Simulation summary

ZrS (P63mc) was studied in PET-OMat-S (machine-learned potential), where its relative energy vs. the P4/nmm polymorph equals 373.2 meV per atom.

FeAlGe (P42/mmc) was studied in WC (remark: doubtful: it includes the strain energy of another functional's geometry), where its relative energy vs. the P4/nmm polymorph equals 78.68 meV per atom.

monoclinic CoNi (C2/m) was studied in PET-OMat-S (machine-learned potential), where its relative energy vs. the P4/nmm polymorph equals 8.38 meV per atom.